compound; symmetry; theory; result
rhombohedral ZnHfB2O6; R-3, #148; PBE; enthalpy of formation -2.5 eV atom⁻¹
rhombohedral CsFr2Te2; R-3m, #166; r2SCAN; net spin moment 0.0 μB per atom